Simulation summary

| crystal | space group | method | hole mobility at 300 K (AMSET) [cm² V⁻¹ s⁻¹] | AMSET power factor S²σ at optimal hole doping at 300 K [μW/(cm K²)] | Seebeck coefficient calculated with AMSET at 300 K and a hole concentration of 10¹⁹ cm⁻³ [μV K⁻¹] | σ (p = 10¹⁹ cm⁻³, 300 K, AMSET) [S/cm] | ZT_max (p-type, T = 300 K, κph assumed) | μh (AMSET, 300 K, second-best axis) [cm² V⁻¹ s⁻¹] |
|---|---|---|---|---|---|---|---|---|
| Cu2MgSiS4 | Pmn21 | AMSET (r2SCAN's bands fitted to HSE06's, with spin-orbit coupling) | 36.7 | 7.7 | 325 | 34 | 0.18 | 20 |